Calculated properties

When SnH2F2 (Im-3m) is calculated with r2SCAN+rVV10, the heat of formation is -1.28 eV per atom.

We ran r²SCAN on the (010) surface of La2SiP2O2 (Ibam) and found that its surface energy γ is 0.82 J m-2.

We ran r2SCAN+rVV10 on MgAl2SiP4 (I-4, no. 82) and found that its heat of formation is -0.59 eV per atom.

We ran r2SCAN+rVV10 on RbLi2I2Br (Pmn21, no. 31) and found that its net magnetization is 0.00 μB/atom.

We ran r²SCAN on Zn2SiS2 (Cm, no. 8) and found that its heat of formation is -0.74 eV per atom.

When FeAuO2 (P41212, no. 92) is calculated with r2SCAN+U, the volume per atom is 15.8 Å³/atom.

When Li2C2O4 (P21/c, no. 14) is calculated with r²SCAN, the net magnetization is 0.00 μB/atom.

When Sr3Hg3Sb4 (I-43d, no. 220) (temperature: 300) is calculated with derived from AMSET without the carriers' screening of phonons (r2SCAN's bands fitted to HSE06's, with spin-orbit coupling), and from the phonons' Boltzmann equation (r2SCAN), the ZT at optimal n-type doping (T = 300 K, calculated κ_L) is 1.36.

We ran HSE06 with spin-orbit coupling on Bi2PTe3I2Br (Cm, no. 8) and found that its E_g (HSE06+SOC) is 0.46 eV, its spin splitting at the top of the valence band with the HSE06 hybrid functional is 207 meV, its HSE06 spin splitting at the conduction band minimum is 251 meV, its linear spin-splitting coefficient at the conduction band minimum (HSE06) is 2.90 eV Å, its proportion of Rashba-type spin texture at the CB edge calculated with HSE06 is 99 % and its proportion of conduction band edge spin polarization along one axis, HSE06 hybrid functional is 60 %.

When Nd3N2S (P-3m1) (U: 5, valence: 3) is calculated with r2SCAN+U, with Nd³⁺ and U = 5 eV, the top of the occupied 4f states (r2SCAN+U) is -5.3 eV and the position of the lowest unoccupied 4f level (r2SCAN+U) is 1.7 eV.

We ran r²SCAN on Tm5S7 (C2/m, no. 12) and found that its root mean square Fermi velocity is 6.31 10⁵ m/s and its middle plasma frequency divided by the lowest is 1.7.

We ran r²SCAN on the (120) surface of ZnBe3Te4 (Pmn21) and found that its surface energy γ is 0.36 J m-2.